DFT results

Crystal	Symmetry	Method	Remark	Result
C₁₄H₁₆Ag₂N₆O₈	P-1	rVV10	without LO-TO splitting	highest-frequency Γ mode without LO–TO splitting 3135 cm^-1
Ho1 In1 Se2	R-3m	PET-OMat-S (machine-learned potential)	-	volume per atom 28.7 Å^3/atom
Hg3 S6 Se2 Zn5	P3m1	M08-HX	-	calculated VBM–CBM gap 3.13 eV
Te6 Ti3 V1	R-3	r2SCAN+rVV10	-	total magnetic moment per atom 0.50 μ_B/atom